Computed values

Formula & Symmetry & Case & Functional & Calculated SOC-included offset of the absorption edge above E$_{g}$ [eV] & Refractive index at 589 nm including spin-orbit coupling & SOC-included refractive-index anisotropy Δn at 589 nm \\
\hline
Cl$_{8}$S$_{3}$SeSn$_{2}$Zn$_{4}$ & P2/c, no. 13 & gap: HSE06, wavelength: 589, thickness: 500 & an independent-particle absorption spectrum with spin-orbit coupling (r2SCAN, with HSE06's shift) & 0.48 & 2.09 & 0.021 \\
InS & P63/mmc & gap: HSE06, wavelength: 589, thickness: 500 & an independent-particle absorption spectrum with spin-orbit coupling (r2SCAN, with HSE06's shift) & 0.10 & 2.79 & 0.218 \\
Al$_{6}$Au$_{5}$HgLiMg$_{11}$O$_{24}$ & P$\bar{1}$, no. 2 & gap: HSE06, wavelength: 589, thickness: 500 & an independent-particle absorption spectrum with spin-orbit coupling (r2SCAN, with HSE06's shift) & 0.26 & 2.59 & 0.723 \\
BiLaO$_{10}$Tc$_{2}$ & P1, no. 1 & gap: HSE06, wavelength: 589, thickness: 500 & an independent-particle absorption spectrum with spin-orbit coupling (r2SCAN, with HSE06's shift) & 0.01 & 2.32 & 0.055 \\